1. AsGaAlP<sub>3</sub> (P3m1): PET-OMat-S (machine-learned potential) single-crystal elastic constant C11 94.27 GPa, single-crystal elastic constant C12 55.72 GPa, single-crystal elastic constant C13 32.48 GPa, single-crystal elastic constant C33 89.69 GPa, single-crystal elastic constant C44 -23.19 GPa
2. ScGaO<sub>3</sub> (P3m1): MACE-MPA-0 (machine-learned potential) (remark: doubtful: the cell is unstable against strain in DFT) single-crystal elastic constant C11 179.0 GPa, single-crystal elastic constant C12 213.1 GPa, single-crystal elastic constant C13 33.88 GPa, single-crystal elastic constant C33 40.71 GPa, single-crystal elastic constant C44 31.42 GPa
3. Na<sub>2</sub>O (Pn-3m), on the lattice of Ag2O: r2SCAN single-crystal elastic constant C11 43.86 GPa, single-crystal elastic constant C12 62.29 GPa, single-crystal elastic constant C44 11.07 GPa
4. K2Pb2PSb (P3m1), on the lattice of K2Sn2PSb: PBE (remark: doubtful) single-crystal elastic constant C11 20.67 GPa, single-crystal elastic constant C12 46.23 GPa, single-crystal elastic constant C13 16.93 GPa, single-crystal elastic constant C33 29.72 GPa, single-crystal elastic constant C44 12.10 GPa
5. PbCdPtFe (P4mm): SevenNet-l3i5 (machine-learned potential) single-crystal elastic constant C11 104.4 GPa, single-crystal elastic constant C12 107.8 GPa, single-crystal elastic constant C13 106.5 GPa, single-crystal elastic constant C33 127.5 GPa, single-crystal elastic constant C44 16.42 GPa
6. Ni<sub>3</sub>PtFe<sub>8</sub> (P-3m1): MACE-MPA-0 (machine-learned potential) single-crystal elastic constant C11 247.6 GPa, single-crystal elastic constant C12 121.3 GPa, single-crystal elastic constant C13 88.09 GPa, single-crystal elastic constant C33 263.8 GPa, single-crystal elastic constant C44 28.68 GPa
7. Bi<sub>2</sub>CoMnV<sub>2</sub> (R3m): MACE-MPA-0 (machine-learned potential) single-crystal elastic constant C11 122.3 GPa, single-crystal elastic constant C12 91.58 GPa, single-crystal elastic constant C13 101.2 GPa, single-crystal elastic constant C33 127.7 GPa, single-crystal elastic constant C44 29.23 GPa
8. Al<sub>2</sub>Mo (Fm-3m): EAM (force field) single-crystal elastic constant C11 24.64 GPa, single-crystal elastic constant C12 54.00 GPa, single-crystal elastic constant C44 -29.84 GPa
9. B<sub>2</sub>NP (P-3m1): PET-OMat-S (machine-learned potential) single-crystal elastic constant C11 10.53 GPa, single-crystal elastic constant C12 467.4 GPa, single-crystal elastic constant C13 52.77 GPa, single-crystal elastic constant C33 561.3 GPa, single-crystal elastic constant C44 -131.5 GPa
10. InZn (Pm-3m): PET-MAD-S 1.6 (machine-learned potential) single-crystal elastic constant C11 53.09 GPa, single-crystal elastic constant C12 65.32 GPa, single-crystal elastic constant C44 4.17 GPa
11. InAgAu (F-43m): PET-OMAD-S (machine-learned potential) single-crystal elastic constant C11 76.19 GPa, single-crystal elastic constant C12 83.40 GPa, single-crystal elastic constant C44 -4.53 GPa
12. Ag<sub>2</sub>O (Fm-3m): LDA single-crystal elastic constant C11 167.5 GPa, single-crystal elastic constant C12 101.8 GPa, single-crystal elastic constant C44 -5.37 GPa